DFT results

Formula  Case  Theory  Remark  Mean polar off-centring of magnesium along the a axis [angstrom]  Average polar shift of Mg in the b direction [angstrom]  Mean polar off-centring of magnesium along the c axis [angstrom]  Ionic polarization P$_{ion}$ (nominal charges) [μC cm⁻²]
rock-salt MgO with 2 B for Mg and 1 Mg vacancy in 16 formula units  lowest arrangement found, stress-free, space group Fmm2, pseudocubic axes a ≤ b ≤ c  GGA-PBEsol  not checked against measurements; includes local shifts around the defects  0.000  0.000  0.117  32.5